Simulation summary

crystal	system	method	remark	segregation energy relative to an interstitial site in bulk W (negative = favorable segregation) [eV]
B in the Σ5 (001) twist grain boundary of BCC W	energetically preferred interstitial position, 1.00 nm² of boundary area per solute atom	r²SCAN	this method missed its lab check	-4.51